{"formula": "La₃LuCu₂O₈", "sg": "No. 99", "xc": "r2SCAN+U", "total magnetic moment per atom [μB/atom]": 0.00}